Simulation summary

We ran DFT-r2SCAN on A15 V3Pd (remark: doubtful: the cells may be in different spin or electronic states, so their differences needn't come from the stated change) and found that its density of electronic states g(E) within roughly 0.4 eV on either side of the Fermi level is 1.271 states/eV per atom. We ran DFT-r2SCAN on Y substituting for Ca (site 1 of 2) in Ca2InGaN2 [P4mm] (1 in 8) (remark: doubtful) and found that its density of electronic states g(E) within roughly 0.4 eV on either side of the Fermi level is 0.099 states/eV per atom. We ran rMS-RPBEl on Cu3Au-type MnPt3 and found that its density of electronic states g(E) within roughly 0.4 eV on either side of the Fermi level is 0.716 states/eV per atom, its spin polarisation near the Fermi level is 25.41 % and its maximum atom-resolved spin moment is 3.905 μB. As measured, it has an ordered moment of 3.6 μB (for Mn). When a neutral Zn-on-Ga antisite (site 3 of 3) in Ba2ZnGa4Ge3 [P-4m2] (30-atom cell) is calculated with DFT-PBEsol, the density of electronic states g(E) within roughly 0.4 eV on either side of the Fermi level is 0.311 states/eV per atom. When B substituting for C (BC) (site 3 of 5) in Si6C5Ge [#6] (1 in 10) is calculated with HSEsol, the density of electronic states g(E) within roughly 0.4 eV on either side of the Fermi level is 0.025 states/eV per atom. We ran WC on HfV2H4 [I41/a] and found that its density of electronic states g(E) within roughly 0.4 eV on either side of the Fermi level is 0.504 states/eV per atom. We ran DFT-HSE06 on Ta substituting for Nb (TaNb) (site 1 of 5) in Nb14ZnSn [#123] (1 in 28) and found that its density of electronic states g(E) within roughly 0.4 eV on either side of the Fermi level is 0.855 states/eV per atom. We ran DFT-r2SCAN on Pd substituting for Ni (PdNi) in CaNiN [#131] (12.5% Pd) and found that its density of electronic states g(E) within roughly 0.4 eV on either side of the Fermi level is 0.468 states/eV per atom. When a neutral Ge vacancy defect (VGe) (site 3 of 4) in CaGe2 [#164] (36-atom cell) is calculated with DFT (LDA), the density of electronic states g(E) within roughly 0.4 eV on either side of the Fermi level is 0.221 states/eV per atom. We ran DFT-HSE06 on Cd substituting for Rh (CdRh) in L12 TaRh3 [#221] (1 in 24) and found that its density of electronic states g(E) within roughly 0.4 eV on either side of the Fermi level is 0.397 states/eV per atom. When Sn substituting for As (SnAs) (next to 4 Ga) in Ga3Al2N3As2 [#160] (25% Sn) is calculated with DFT-r2SCAN, the density of electronic states g(E) within roughly 0.4 eV on either side of the Fermi level is 0.152 states/eV per atom. When a neutral Al interstitial in La2Ir3PdAl4 [P-4m2] (40-atom cell) is calculated with DFT (LDA), the density of electronic states g(E) within roughly 0.4 eV on either side of the Fermi level is 0.624 states/eV per atom. When a neutral Au self-interstitial (Au_i) in Ca3Au2Zn9 [#12] (28-atom cell) is calculated with DFT-PBEsol, the density of electronic states g(E) within roughly 0.4 eV on either side of the Fermi level is 0.354 states/eV per atom. When SrAuP [Immm] is calculated with DFT-PBEsol (remark: doubtful), the density of electronic states g(E) within roughly 0.4 eV on either side of the Fermi level is 0.150 states/eV per atom. We ran AM05 on Nb substituting for Ta (Nb_Ta) (site 3 of 3) in Ta6VC7 [#166] (16.7% Nb) and found that its density of electronic states g(E) within roughly 0.4 eV on either side of the Fermi level is 0.366 states/eV per atom. We ran optPBE-vdW on Ta2AlC MAX phase [#194] and found that its density of electronic states g(E) within roughly 0.4 eV on either side of the Fermi level is 0.316 states/eV per atom. When Sn substituting for Ge (SnGe) (next to 4 Ge and 4 Hf) in HfAgGe2 [#129] (1 in 16) is calculated with DFT-r2SCAN, the density of electronic states g(E) within roughly 0.4 eV on either side of the Fermi level is 0.372 states/eV per atom. We ran DFT-r2SCAN on Lu substituting for Y (LuY) (15-fold site) in Mn5Si3-type Y5Si3 (1 in 20) and found that its density of electronic states g(E) within roughly 0.4 eV on either side of the Fermi level is 0.557 states/eV per atom. When Cu substituting for Nb (site 2 of 2) in NbSe2 [P63/mmc] (1 in 12) is calculated with mBEEF, the density of electronic states g(E) within roughly 0.4 eV on either side of the Fermi level is 0.628 states/eV per atom. When a neutral Zr vacancy defect (VZr) (site 2 of 5) in Zr12In3Ga [#123] (32-atom cell) is calculated with DFT-HSE06, the density of electronic states g(E) within roughly 0.4 eV on either side of the Fermi level is 0.719 states/eV per atom. We ran DFT-PBEsol on N substituting for O (NO) in KBaTa2O6 [#139] (1 in 18) and found that its density of electronic states g(E) within roughly 0.4 eV on either side of the Fermi level is 0.145 states/eV per atom. We ran optPBE-vdW on La substituting for Sc in ScNbC2 [P63/mmc] (1 in 8) and found that its density of electronic states g(E) within roughly 0.4 eV on either side of the Fermi level is 0.296 states/eV per atom. When Zn substituting for Ga (ZnGa) (3-fold site) in GaB3N2P2 [#8] (1 in 4) is calculated with rVV10, the density of electronic states g(E) within roughly 0.4 eV on either side of the Fermi level is 0.048 states/eV per atom. When Ag2CuSnS4 [#82] is calculated with DFT-r2SCAN, the density of electronic states g(E) within roughly 0.4 eV on either side of the Fermi level is 0.571 states/eV per atom.